DFT-HSE06 run on ordered Zn2.5Cd0.5BeS2Te2 (Cm) finished: energy of mixing from Cd3BeS2Te2 and Zn3BeS2Te2 in the Pm structure = 0.005 meV/atom